{"compound": "SrMgZn2Ga", "space_group": "Imm2, No. 44", "method": "r2SCAN+SOC", "DOS near E_F (about ±0.2 eV) [states/eV per atom]": 0.524}